Computed values

## atomically flat, clean C49 HfSi2 (010) surface with Si termination, as-cut d12 = 2.10 Å, second layer (Hf), 1x1 surface unit cell
LAK + Boltzmann transport results
remark: the same calculation in r2SCAN missed its lab check on pure metals
1 - p (0 for a specular surface): 0.049
Δρ·d per surface, thick-film limit, averaged over current directions: 1.06 μΩ cm nm
thickness-normalised excess resistivity Δρ·d for one surface of a thick film, current in the [001] direction: 0.23 μΩ cm nm
thickness-normalised excess resistivity Δρ·d for one surface of a thick film, current in the [100] direction: 1.88 μΩ cm nm
complement of the specularity parameter, 1 - p, before structural relaxation (0 for specular scattering): 0.038
surface-scattering contribution to the resistivity–thickness product per surface, thick-film limit, for fully diffuse scattering (p = 0): 21.63 μΩ cm nm

## amorphous InGaZnO4 with 6.9 OH groups/nm², C atom (in a molecule with no bond to the surface; bonded to 3 H and Si; one of 6 alike) of intact adsorbed SiMe3(NHSiMe3), adsorption density 0.86 nm⁻²
r2SCAN+rVV10 results
remark: one small patch, and a learned potential made the glass; the surface is metastable, as it has a lower form
C–H bond length: 1.09 Å
C–Si bond length: 1.87 Å
z − z(top heavy atom of the adsorbate-free surface): 3.4 Å

## Hacac* on Ir(211), Hacac: acetylacetone (enol)
rev-vdW-DF2 results
ΔE_ZPE upon adsorption: 0.02 eV
net Bader charge of the adsorbate: -0.22 e
work function change upon adsorption at one adsorbate per 1.09 nm²: -0.67 eV
ω_max of the adsorbate (harmonic): 3119 cm^-1

## Si-N scission by HF (aqueous, H-rich nitride or polysilazane cluster model SiH2(NH2)-NHSiH3), explicit solvation by 3 further H2O, 1 mol dm⁻³ etchant, by an associative mechanism
LC-ωPBE-D3(BJ)/SMD//B3LYP-D4 results
remark: this method missed its lab check
G(reactant complex) − G(separated reactants) at 25 °C: 6.6 kJ mol⁻¹
free energy of the Si–F bond-forming transition state TS1 relative to the isolated reactants at 25 °C: 15.2 kJ mol⁻¹
relative free energy ΔG of the adduct IM1 at 25 °C (separated reactants taken as zero): -42.0 kJ mol⁻¹
TS2 free energy at 25 °C referenced to infinitely separated reactants (Si-O bond forming, 2 H transfers): 16.4 kJ mol⁻¹
ΔG(IM2) relative to isolated reactants (adduct, T = 25 °C): -47.5 kJ mol⁻¹
Gibbs free energy of the product complex relative to the separated reactants at 25 °C: -69.0 kJ mol⁻¹

## a-In-Zn-O (cation ratio In:Zn = 1:5), In atom (neighbours O at 2.03, 2.12, 2.14 and 2.21 Å; nearest metal Zn at 3.01 Å; 1.99 Å from the defect) with the most spin in its sphere at an O vacancy (charge +1; the missing O was bonded to 1 In and 3 Zn; nearest metals Zn at 2.0 Å, In at 2.0 Å, Zn at 2.3 Å, Zn at 2.4 Å and Zn at 3.6 Å)
r²SCAN results
remark: not checked against measurements; a learned potential made the glass; this method's Ga and In couplings were 30 to 70% too small in two measured radicals; the isotropic part lacks core polarization; this form is never the stable one in HSE06
isotropic hyperfine parameter a for In-115: 1004 MHz
principal value of A(¹¹⁵In) with the smallest magnitude: 954 MHz
¹¹⁵In A-tensor principal value (middle by absolute value): 956 MHz
¹¹⁵In A-tensor principal value (largest by absolute value): 1100 MHz

## clean TiN(100) surface with an adsorbed Pd_3 cluster, most stable three-dimensional or standing geometry
r2SCAN+rVV10 results
shortest Pd-Pd bond length in the cluster: 2.52 Å
shortest interatomic distance to N in the surface: 2.03 Å
Σq_Bader over the cluster atoms: -0.86 e
cluster net spin magnetic moment from Hirshfeld analysis: 0.0 μ_B
metal–support adhesion energy of the whole cluster, with the free cluster held in its adsorbed shape (positive if bound): 5.52 eV

## amorphous SiO2 with 4.1 OH/nm², trimethylaluminium adsorbed on a full inhibitor layer of bis(dimethylamino)dimethylsilane (bound by SiMe2(NMe2)2 + H* → SiC4H12N* + C2H7N; 2.1 per nm²), 1.45 nm² slab cell, gas phase at 10 Pa
transition-state theory on r2SCAN+rVV10 results
remark: not checked against measurements; one patch of a glass that a learned potential made; the slab has a lower form; with estimated vibrations
log10 θeq of the intact molecule at 250 °C, neglecting reactions: -2.3

## Si-Si scission by HF(aq) (Si model cluster: SiH2(OH)-SiH3), explicit solvation by 3 further H2O, 1 mol dm⁻³ etchant, by an associative mechanism
r2SCAN-D4/SMD//B3LYP-D4 results
remark: this method missed its lab check; the change with temperature is unreliable
lg(k/s⁻¹) per bond from Eyring theory at 80 °C and c(etchant) = 1 mol/L: 0.0

## gaseous Ga(NHMe), name: (methylamido)gallium
r2SCAN-D4//ωB97X-D3(BJ) results
remark: this method's mean absolute error is over its lab check's limit
vertical IE: 8.38 eV

## reaction BeF2(g) + e⁻ → BeF⁻(g) + F(g)
B2GP-PLYP-D3(BJ)//ωB97X-D3(BJ) results
remark: not checked against measurements
thermodynamic threshold energy at 0 K: 6.15 eV

## dissociative electron attachment to gas-phase SnH3(vinyl) yielding SnH3⁻ and neutral C2H3
r2SCAN-D4//ωB97X-D3(BJ) results
remark: not checked against measurements
thermodynamic threshold energy at 0 K: 1.09 eV

## amorphous Al2O3 network, one H2 molecule, at the bottleneck of one simulation cell, within a ring of 5 Al and 5 O, centered 1.83 Å from the nearest atom of the unperturbed glass, shortest contact H···O 1.95 Å
PBE0-D3(BJ) on r2SCAN+rVV10 geometries results
remark: not checked against measurements; a learned potential made the glass
Ea for permeation (highest transition state on the easiest route through the glass vs. the free gas): 1.75 eV
Ea for diffusion (highest transition state on the easiest route through the glass vs. the most stable site): 1.64 eV

## organosilicate glass (SiCOH) with one methyl group to three Si (modelled as Si30C10O55H30), one H2O molecule, at one cell's bottleneck, centred 0.85 Å from the nearest atom of the undisturbed glass, closest contact H to O 1.95 Å, at the transition state
r2SCAN+rVV10 results
remark: the glass is a bond-switching model; a lower path may be missing
rigid-host harmonic frequency ω of guest mode 7 (in descending order of frequency): 150 cm^-1
rigid-host harmonic frequency ω of guest mode 8 (in descending order of frequency): 100 cm^-1

## one Li atom on free-standing monolayer 1H-MoSe2 with O in place of one Se of the upper face
rev-vdW-DF2 on r2SCAN+rVV10 geometries results
remark: the same calculation in r2SCAN+rVV10 missed its lab check
E_bind at the most favourable binding site, free-atom reference, positive when bound: 1.97 eV
relative energy of the permeation transition state (reference: isolated atom): 1.91 eV
lowest-energy-site energy with respect to an adatom on the pristine monolayer: -0.57 eV
energy relative to an adatom on the pristine sheet at the transition state for passing through: 3.31 eV

## amorphous In-Ga-Zn oxide (In:Ga:Zn = 5:1:6), Zn atom (bonded to 3 O; to 4 O without the defect; 3.77 Å from the defect) at interstitial H (charge -1; as a hydroxyl; nearest metals Zn at 2.5 Å, In at 2.6 Å, In at 2.6 Å, Ga at 2.7 Å and Zn at 2.9 Å)
LAK on r2SCAN geometries results
remark: such values missed their lab check; a learned potential made the glass; it may ionize in a larger cell; metals trap two of the electrons, and in HSE06 such forms are almost never as stable as charge +1
QCC C_Q for Zn-67: 51.4 MHz

## HfO2 + 6.25 at.% Al (cation basis), orthorhombic Pbca, antipolar, with 1.56% of O sites empty to balance the dopant charge, on a (001) polar-phase template at -3% epitaxial strain, in its own energetically favored orientation, one Hf30Al2O63 quasirandom configuration
HSE06 on r2SCAN+rVV10 geometries results
remark: not checked against measurements
energy above the polar Pca2_1 film: -70.0 meV per formula unit

## reaction [Cu(C2H3N3)(OH)] + C2H2N3⁻ ⇌ [Cu(C2H2N3)2]⁻ + H2O in aqueous solution, ligand, in any protonation state: 1,2,4-triazole
ωB97M-V/SMD//B3LYP-D4 with no outer waters results
remark: this method missed its lab check; the method's mean absolute error on like measurements is 8.1 log units
log10 of the complex formation constant at 25 °C: 10.7
ΔG° of reaction at 25 °C: -61.3 kJ mol⁻¹

## amorphous indium gallium zinc oxide with an atomic ratio of In:Ga:Zn = 2:1:1, Ga atom (bonded to 4 O; 3.02 Å from the defect) at an O vacancy holding one H (charge -1; as H on metal; the missing O was bonded to 1 In, 1 Ga and 1 Zn; nearest metals Zn at 1.9 Å, In at 2.2 Å, Ga at 2.4 Å, Ga at 3.0 Å and Ga at 3.4 Å)
HSE06 on r2SCAN geometries results
remark: such values missed their lab check; a learned potential made the glass; metals trap two of the electrons, and in HSE06 such forms are almost never as stable as charge +1; includes a lasting rearrangement of the glass
⁷¹Ga QCC (C_Q): 25.5 MHz

## an isolated pair of neutral Na and Mg atoms, lowest electronic state found, spin-unrestricted
scalar-relativistic r2SCAN results
expectation value of S² at a separation of 0.35 Å: 0.78
expectation value of S² at a separation of 0.4 Å: 0.78
expectation value of S² at a separation of 0.45 Å: 0.78
expectation value of S² at a separation of 0.5 Å: 0.77
expectation value of S² at a separation of 0.6 Å: 3.75
expectation value of S² at a separation of 0.7 Å: 0.77

## an isolated pair of neutral Ga and Cd atoms, lowest electronic state found, spin-unrestricted
scalar-relativistic r2SCAN results
Nα − Nβ at R = 0.7 Å: 1
Nα − Nβ at R = 0.8 Å: 1
Nα − Nβ at R = 0.9 Å: 1
Nα − Nβ at R = 1 Å: 3
Nα − Nβ at R = 1.1 Å: 3
Nα − Nβ at R = 1.2 Å: 3

## Be-doped brookite TiO2 (1 Be on Ti sites and 1 oxygen vacancy per 16 f.u.), most favorable arrangement found, no external stress
GGA-PBEsol results
remark: the same calculation in r2SCAN+rVV10 missed its lab check; the rutile cell is partly reconstructed; the rutile cell can't hold a distortion that may lower it; the brookite cell is partly reconstructed; these methods wrongly put other TiO2 phases below rutile; the brookite cell's phonons weren't tested
total energy referenced to the rutile polymorph: -18.3 meV per formula unit

## crystalline germanium (Fd-3m) with 2.0×10²⁰ cm⁻³ of indium impurities occupying 0.463% of the lattice sites, neutral dopants in a periodic supercell, undoped r2SCAN lattice parameters, without SOC, CBM taken at L
TASK on r2SCAN geometries results
remark: not checked against measurements
p/NA: 1

## reaction MoF5(g) + 13/4 SiH3Cl(g) → MoSi2(s) + 5/4 SiF4(g) + 13/4 H2(g) + 13/4 HCl(g)
optB88-vdW//rev-vdW-DF2 results
remark: this method missed its lab check, putting depositions too far uphill
ΔE_rxn (electronic): -4.49 eV
reaction free energy at 200 °C with each gas at 1 bar: -6.03 eV
reaction free energy at 300 °C with each gas at 1 bar: -6.33 eV
reaction free energy at 400 °C with each gas at 1 bar: -6.63 eV

## Be and Zr co-doped wurtzite GaN (16.7% and 16.7% of cation sites, respectively), stress-free, Ga32Be8Zr8N48 SQS supercell, one configuration
GGA-PBEsol results
remark: not checked against measurements
longitudinal wave velocity along the c axis at constant electric displacement: 7.21 km s⁻¹

## aqueous cleavage of the Si-Si bond of SiH3-SiH3 (a cluster model of silicon) by HF2⁻ with NH4⁺, 3 additional explicit water molecules, 1 M preassociated etchant, associative pathway
LC-ωPBE-D3(BJ)/SMD//B3LYP-D4 results
remark: this method missed its lab check
G(reactant complex) − G(separated reactants) at 25 °C: 25.4 kJ mol⁻¹
free energy of the Si–F bond-forming transition state TS1 relative to the isolated reactants at 25 °C: 83.1 kJ mol⁻¹
G(adduct intermediate) − G(separated reactants) at 25 °C: 70.7 kJ mol⁻¹
ΔG‡ measured from the separated reactants at 25 °C (TS2: Si–Si scission and H transfer): 114.7 kJ mol⁻¹
Gibbs free energy of the product complex relative to the separated reactants at 25 °C: -64.9 kJ mol⁻¹

## baddeleyite-type HfO2, lithium interstitial defect, q = +1, defect density 1×10²⁰ cm⁻³, without phonon-carrier scattering
HSE06 (partly with r2SCAN force constants) + T-matrix and Boltzmann transport results
remark: the same calculation in r2SCAN missed its lab check on dopants that give free carriers; the defect's scattering is probably a little low; the host's anharmonic force constants fit less well than usual; rough, as an atom is too loosely held to be harmonic
mean defect-induced phonon scattering rate at 1.5 THz: 0.82 ns⁻¹
mean defect-induced phonon scattering rate at 2 THz: 3.6 ns⁻¹
mean defect-induced phonon scattering rate at 3 THz: 38 ns⁻¹
mean defect-induced phonon scattering rate at 4 THz: 37 ns⁻¹
mean defect-induced phonon scattering rate at 6 THz: 66 ns⁻¹
mean defect-induced phonon scattering rate at 8 THz: 73 ns⁻¹

## hydroxylated wz-ZnO(0001) (5.6 μ-OH nm⁻²), Cl atom (bonded to 2 Zn of the surface; one of 2 alike) of reacted BCl3 (split into BCl (on O) and 2 × Cl (on Zn)), adsorption density 0.92 nm⁻²
r2SCAN on r2SCAN+rVV10 geometries results
remark: the slab has an unscreened polarization field; other products may be lower
ground-state Bader charge of Cl: -0.67 e
final-state Bader charge of Cl, including the core-hole charge: 0.02 e
Bader electron gain ΔN of the adsorbate in response to core ionization (overestimates the transferred charge): 0.27
difference between the highest and lowest initial-state Cl 2p3/2 shifts of like atoms: 0.14 eV

## a Si dangling bond (backed by three O) with added OH near the interface of SiO2 on Si(110), 4.3 Å into the amorphous SiO2 from interface 2
HSE results
remark: one site in one model; shallow levels aren't counted; a lower structure may be missing
single stable charge state over the full range of EF in the Si gap: 0.00 e

## 3C-SiC (F-43m) with Ge on 3.12% of the C sites (1.5×10²¹ cm⁻³), periodic array of neutral dopants, at the undoped r2SCAN lattice, no spin-orbit coupling
r²SCAN results
remark: not checked against measurements; the valence band edge is ill-defined
change in energy with doping of the lowest level arising from valence band edge splitting: -0.412 eV
spectral weight carried by the lowest component of the split valence band maximum: 48 %
energy shift upon doping of the second-lowest component of the split valence band maximum: 0.499 eV
weight of the second-lowest split VBM level in the spectral function: 49 %

## clean C54-TiSi2(001), H2 adsorbed, lateral cell area: 1.57 nm²
r2SCAN+rVV10 results
remark: not checked against measurements; the slab has a lower form
molecular adsorption energy (negative if bound): -0.43 eV

## splitting of Al(C2H5)2Cl* into Al(C2H5)Cl* and C2H5* on the Al3Ta(110) surface with aluminum as the outermost layer
r2SCAN+rVV10//rev-vdW-DF2 results
remark: the same calculation in rev-vdW-DF2 missed its lab check; no saddle was found on the path; the top lies below the separated reactants or products
energy barrier of the proposed pathway from the adsorbed reactant: 0.03 eV
Ea,app along the proposed path (gas-phase reactant as reference): -1.82 eV

## SiClI3 adsorbed on Co/Si-terminated CoSi(100)
RPBE//rev-vdW-DF2 results
remark: the same calculation in rev-vdW-DF2 missed its lab check on binding energies; an adsorbate has partly split
adsorption free energy in the harmonic approximation at 200 °C and 10 Pa: 0.11 eV
adsorption free energy in the harmonic approximation at 300 °C and 10 Pa: 0.38 eV
adsorption free energy in the harmonic approximation at 400 °C and 10 Pa: 0.64 eV